We ran PBE0-D3(BJ)//ωB97X-D3(BJ) on the gas-phase dissociative ionization e⁻ + AlMe(OtBu) → Al(OtBu)⁺ + CH3 + 2 e⁻ (remark: not checked against measurements) and found that its 0 K thermochemical limit for the reaction is 9.87 eV.
When the gas-phase ion-pair formation e⁻ + BMe(PH3) → B(PH3)⁺ + CH3⁻ + e⁻ is calculated with ωB97M-V//ωB97X-D3(BJ) (remark: not checked against measurements; a ground state's spin is unsure), the 0 K thermochemical limit for the reaction is 10.31 eV.
When the gas-phase dissociative electron attachment e⁻ + Hf(NMe2)2(OH) → Hf(NMe2)2⁻ + OH is calculated with PBE0-D3(BJ)//ωB97X-D3(BJ) (remark: not checked against measurements), the 0 K thermochemical limit for the reaction is 5.35 eV.
We ran ωB97M-V//ωB97X-D3(BJ) on the gas-phase dissociative ionization e⁻ + InH2(OSiMe3) → InH2 + OSiMe3⁺ (rearranged) + 2 e⁻ (remark: not checked against measurements) and found that its 0 K thermochemical limit for the reaction is 10.06 eV.
We ran B2GP-PLYP-D3(BJ)//ωB97X-D3(BJ) on dissociative electron capture by gaseous MoCl5(SH) to form the MoCl5⁻ anion and neutral SH (remark: not checked against measurements) and found that its 0 K thermochemical limit for the reaction is -2.82 eV.
We ran r2SCAN-D4//ωB97X-D3(BJ) on the gas-phase dissociative ionization e⁻ + GeCl2(py) → GeCl(py) + Cl⁺ + 2 e⁻ (py: pyridine) (remark: not checked against measurements) and found that its 0 K thermochemical limit for the reaction is 16.93 eV.
We ran ωB97M-V//ωB97X-D3(BJ) on the gas-phase ion-pair formation e⁻ + Ta(OMe)2 → Ta(OMe)⁺ + OCH3⁻ + e⁻ (remark: not checked against measurements; a ground state's spin is unsure) and found that its 0 K thermochemical limit for the reaction is 10.61 eV.
When I⁻ formation from gaseous SeI2 by electron-induced ion-pair dissociation, leaving SeI⁺ is calculated with CCSD(T)//ωB97X-D3(BJ) (remark: not checked against measurements), the 0 K thermochemical limit for the reaction is 7.29 eV.
We ran r2SCAN-D4//ωB97X-D3(BJ) on the gas-phase dissociative ionization e⁻ + SnH2Cl2 → SnHCl2 + H⁺ + 2 e⁻ (remark: not checked against measurements) and found that its 0 K thermochemical limit for the reaction is 16.49 eV.
We ran PBE0-D3(BJ)//ωB97X-D3(BJ) on F⁻ formation from gaseous SiHF by electron-induced ion-pair dissociation, leaving SiH⁺ (remark: not checked against measurements) and found that its 0 K thermochemical limit for the reaction is 10.81 eV.
We ran CCSD(T)//ωB97X-D3(BJ) on the gas-phase dissociative ionization e⁻ + Rh(NMe2) → Rh⁺ + NMe2 + 2 e⁻ (remark: not checked against measurements; an atom's spin-orbit lowering may be too small) and found that its 0 K thermochemical limit for the reaction is 9.70 eV.
When the dissociative attachment process e + YCl2Br → Br + YCl2⁻ in the gas phase is calculated with PBE0-D3(BJ)//ωB97X-D3(BJ) (remark: not checked against measurements), the 0 K thermochemical limit for the reaction is 3.24 eV.
We ran PBE0-D3(BJ)//ωB97X-D3(BJ) on dissociative electron capture by gaseous PH(SiH3) to give P(SiH3) + H⁻ (remark: not checked against measurements) and found that its 0 K thermochemical limit for the reaction is 2.59 eV.
When the gas-phase dissociative electron attachment e⁻ + Ru(iPrCp) → Ru + iPrCp⁻ is calculated with r2SCAN-D4//ωB97X-D3(BJ) (remark: not checked against measurements; an atom's spin-orbit lowering may be too small), the 0 K thermochemical limit for the reaction is 1.49 eV.
When the gas-phase dissociative electron attachment e⁻ + 1-C4H8 → CH2CHCH2CH2⁻ + H (parent molecule: 1-butene) is calculated with CCSD(T)//ωB97X-D3(BJ) (remark: not checked against measurements), the 0 K thermochemical limit for the reaction is 4.16 eV.
We ran PBE0-D3(BJ)//ωB97X-D3(BJ) on the gas-phase dissociative electron attachment e⁻ + ZnEt(SH) → Zn(SH)⁻ + C2H5 (remark: not checked against measurements) and found that its 0 K thermochemical limit for the reaction is 1.07 eV.